Computed values

- CsLi2BaBr5 (P4/mmm), La substituting for Ba, 1 in 4: r2SCAN meta-GGA M_tot per cell 1 μ_B, highest spin moment of any atom 0.524 μ_B
- Pd2Rh5Ru (I4/mmm), neutral vacant Ru site (Va_Ru), 32-atom simulation cell: DFT-LDA DOS within ~0.4 eV of E_F 1.372 states/eV per atom